{"formula": "OsPZr", "sg": "P-62m", "case": "without spin polarization", "xc": "GGA-PBE", "atomic volume [A^3/atom]": 16}
{"formula": "Fe4MnScSi4", "sg": "Pmc21", "xc": "r²SCAN", "atomic volume [A^3/atom]": 13}